First-principles data

At the PBEsol level, HgZnSTe (P3m1, No. 156) shows a wavenumber of the lowest-lying optical phonon at the Brillouin zone centre (negative if imaginary) of 12.25 cm^-1.

At the MACE-MPA-0 (machine-learned potential) level, ordered Mg0.25Zn0.75O (Cm, No. 8) (+2.4% biaxial strain parallel to (100), zero out-of-plane strain) shows a wavenumber of the lowest-lying optical phonon at the Brillouin zone centre (negative if imaginary) of 97.27 cm^-1.

According to PBE, MgZnSe2 (P3m1) has a wavenumber of the lowest-lying optical phonon at the Brillouin zone centre (negative if imaginary) of 51.68 cm^-1 and a direction-averaged optical dielectric constant of 5.868.

At the MACE-MPA-0 (machine-learned potential) level, InGaTe2 (P4/mmm) shows a wavenumber of the lowest-lying optical phonon at the Brillouin zone centre (negative if imaginary) of 25.92 cm^-1.

According to PBEsol, magnesium sulfide (P6_3mc, No. 186) (-2.25% biaxial strain parallel to (11-20), zero out-of-plane strain) has a wavenumber of the lowest-lying optical phonon at the Brillouin zone centre (negative if imaginary) of 54.01 cm^-1, a direction-averaged optical dielectric constant of 4.164 and a directionally averaged long-wavelength refractive index of 2.041. Experiment gives unstrained MgS (B1, Fm-3m) a refractive index of 2.271 (at 589 nm). Experiment gives unstrained MgS (rock salt, Fm-3m) an electronic permittivity of 5.1.

According to MACE-MPA-0 (machine-learned potential), a 2D slab of Pd5AlI2 (uniaxial ΔL/L_0 = -0.75% along the in-plane direction orthogonal to a shortest lattice vector) has a wavenumber of the lowest-lying optical phonon at the Brillouin zone centre (negative if imaginary) of 55.08 cm^-1.

According to LDA, InScZnO4 (R3m, No. 160) has a wavenumber of the lowest-lying optical phonon at the Brillouin zone centre (negative if imaginary) of 80.80 cm^-1.

At the PET-MAD-S 1.6 (machine-learned potential) level, LaZn2Si2 (Imm2) shows a wavenumber of the lowest-lying optical phonon at the Brillouin zone centre (negative if imaginary) of 60.62 cm^-1.

According to PBEsol, LiInO2 (R-3m) has a wavenumber of the lowest-lying optical phonon at the Brillouin zone centre (negative if imaginary) of 113.4 cm^-1, a direction-averaged optical dielectric constant of 4.153, a directionally averaged long-wavelength refractive index of 2.038 and a n_e − n_o of -0.180.

At the PET-OMAD-S (machine-learned potential) level, PbSi3Ge4 (Pmm2, No. 25) shows a wavenumber of the lowest-lying optical phonon at the Brillouin zone centre (negative if imaginary) of 45.02 cm^-1.

At the PBE level, ordered ZnS0.5Se0.5 (P3m1, No. 156) shows a wavenumber of the lowest-lying optical phonon at the Brillouin zone centre (negative if imaginary) of 45.32 cm^-1 and a direction-averaged optical dielectric constant of 6.577.

At the PET-OMat-S (machine-learned potential) level, La2ScFeO6 (R-3, No. 148) shows a wavenumber of the lowest-lying optical phonon at the Brillouin zone centre (negative if imaginary) of 33.29 cm^-1.

According to PBEsol, B2 iron monoaluminide (uniaxial strain ∥ [001]: +1%) has a wavenumber of the lowest-lying optical phonon at the Brillouin zone centre (negative if imaginary) of 357.0 cm^-1.

At the PBEsol level, KCdSb (P4/nmm, No. 129) (-3% biaxial strain parallel to (001), zero out-of-plane strain) (remark: doubtful: the k-mesh, or the interpolation on it, may be too coarse) shows a wavenumber of the lowest-lying optical phonon at the Brillouin zone centre (negative if imaginary) of 34.74 cm^-1.

According to rev-vdW-DF2, ordered In0.5Ga0.5Se (R3m, No. 160) (uniaxial strain ∥ [1-100]: +3%) has a wavenumber of the lowest-lying optical phonon at the Brillouin zone centre (negative if imaginary) of 43.72 cm^-1.

According to PET-OMat-S (machine-learned potential), MnWSi2 (Amm2, No. 38) has a wavenumber of the lowest-lying optical phonon at the Brillouin zone centre (negative if imaginary) of 182.5 cm^-1.

At the rVV10 level, Sc2Ge2O5 (P-3m1) shows a wavenumber of the lowest-lying optical phonon at the Brillouin zone centre (negative if imaginary) of -149.8 cm^-1.

At the GFN1-xTB (tight binding) level, a 2D slab of ordered W0.5Mo0.5S2 (uniaxial strain ε_xx = +1.6%, x ∥ shortest lattice vector) shows a wavenumber of the lowest-lying optical phonon at the Brillouin zone centre (negative if imaginary) of 113.7 cm^-1.

At the MACE-MPA-0 (machine-learned potential) level, Hf3Nb2O10 (I4/mmm) shows a wavenumber of the lowest-lying optical phonon at the Brillouin zone centre (negative if imaginary) of 48.27 cm^-1.

At the PBEsol level, MgSiN2 (R3m) shows a wavenumber of the lowest-lying optical phonon at the Brillouin zone centre (negative if imaginary) of 198.1 cm^-1.

According to PET-OMat-S (machine-learned potential), Na2Al2SiSb (P4mm, No. 99) has a wavenumber of the lowest-lying optical phonon at the Brillouin zone centre (negative if imaginary) of 87.86 cm^-1.

According to EAM (force field), TiNi2Au (Fm-3m, No. 225) has a wavenumber of the lowest-lying optical phonon at the Brillouin zone centre (negative if imaginary) of 148.0 cm^-1.

According to PBEsol, platinum(II) sulfide (P4_2/mmc, No. 131) (+5.4% shear, axes [110] and [001]) has a wavenumber of the lowest-lying optical phonon at the Brillouin zone centre (negative if imaginary) of 106.5 cm^-1.

According to PW91, beta-copper(I) chloride (+1% biaxial strain parallel to (0001), zero out-of-plane strain) has a wavenumber of the lowest-lying optical phonon at the Brillouin zone centre (negative if imaginary) of 43.70 cm^-1.

At the PBE level, Cd7Ge (P4/mmm, No. 123) shows a wavenumber of the lowest-lying optical phonon at the Brillouin zone centre (negative if imaginary) of 43.18 cm^-1.

At the PBE+D3(BJ) level, t-tellurium (at 1.5 GPa) shows a wavenumber of the lowest-lying optical phonon at the Brillouin zone centre (negative if imaginary) of 82.54 cm^-1.

According to PBE, half-Heusler MnPtSn (F-43m, No. 216) has a wavenumber of the lowest-lying optical phonon at the Brillouin zone centre (negative if imaginary) of 154.2 cm^-1.

According to PET-OMat-S (machine-learned potential), PdNiSi4 (R-3m, No. 166) (remark: doubtful: it relaxed to a cell whose proportions differ from the given one's by over 8%) has a wavenumber of the lowest-lying optical phonon at the Brillouin zone centre (negative if imaginary) of 60.24 cm^-1.

According to PET-OMAD-S (machine-learned potential), HfZr3Si4 (Pmmm) has a wavenumber of the lowest-lying optical phonon at the Brillouin zone centre (negative if imaginary) of -59.10 cm^-1.

At the PBEsol level, Li2Pb (Fm-3m, No. 225) shows a wavenumber of the lowest-lying optical phonon at the Brillouin zone centre (negative if imaginary) of 261.1 cm^-1.

According to PBEsol, AgScO2 (P6_3/mmc, No. 194) has a wavenumber of the lowest-lying optical phonon at the Brillouin zone centre (negative if imaginary) of 42.36 cm^-1, a direction-averaged optical dielectric constant of 6.072, a directionally averaged long-wavelength refractive index of 2.464 and a n_e − n_o of -0.127.

At the PET-OMAD-S (machine-learned potential) level, InAl2Sb3 (P3m1, No. 156) (uniaxial strain ∥ [1-100]: +1%) shows a wavenumber of the lowest-lying optical phonon at the Brillouin zone centre (negative if imaginary) of 36.53 cm^-1.